| crystal | symmetry | system | theory | result |
|---|---|---|---|---|
| C8H2Mn2O6 | R-3 | - | r2SCAN+rVV10 and HSE06 | ε∞ 1.94; vibrational part of the static dielectric constant 0.87; refractive index 1.39; optical birefringence 0.084; R (below Eg) 0.027; electronic contribution to the polarizability 26.4 Å³ per formula unit |
| Pd2Ni2Zr3Sb4 | No. 6 | free holes | HSE06+SOC | max. power factor/τ (T = 300 K) 0.34 ×10¹⁰ W/(m K² s); max. power factor/τ (T = 600 K) 0.10 ×10¹⁰ W/(m K² s) |